Simulation summary

| formula | system | method | remark | I 3d5/2 BE (vs. E_vac of the adsorbate-free surface, one-point calibration to experiment) [eV] |
|---|---|---|---|---|
| F/Si(100)-(2×1) (1 ML, one F per dimer atom) | I atom (bonded to Si of the surface) of reacted SiH2I2 (split into FH2ISi (with F from the slab, with no bond to the surface) and I (on Si)), coverage = 0.85/nm2 | PBEsol ΔSCF on r2SCAN+rVV10 geometries | its lab check passed, but had no case like this; other products may be lower | 625.70 |